| formula | case | theory | remark | result |
|---|---|---|---|---|
| first transition state for Ge–S bond cleavage in GeH$_{2}$(OH)-SGeH$_{3}$ (GeS$_{2}$ cluster model) by HF in water | 3 further explicit waters, etchant at 1 mol/L, associative path; at this point: Ge-F forms and 2 H transfers | ωB97M-V/SMD//B3LYP-D4 | - | WBI(Ge–S_leaving) 0.77; charge of the central Ge in Knizia's intrinsic atomic orbital scheme 0.95 e; q$_{IAO}$(leaving S) -0.58 e; Wiberg bond index of the forming Ge–F bond 0.25 |
| first transition state in the aqueous oxidation of the Ge-S bond of GeH2(OH)-SGeH3 (a cluster model of GeS2) by H2O2 | 3 further explicit waters, etchant at 1 mol/L, multistep oxidation; at this point: S-O forms, O-O breaks and 2 H transfers | ωB97M-V/SMD//B3LYP-D4 | probably too high, as this functional overestimates saddles with a long O-O bond | WBI(Ge–S_leaving) 0.84; charge of the central Ge in Knizia's intrinsic atomic orbital scheme 0.93 e; q$_{IAO}$(leaving S) -0.19 e |